Simulation summary

Within r²SCAN, Cs₅F₄I [C2/m, No. 12] (remark: doubtful) is found to have a directionally averaged hole effective mass (harmonic mean) of 1.396 m_e.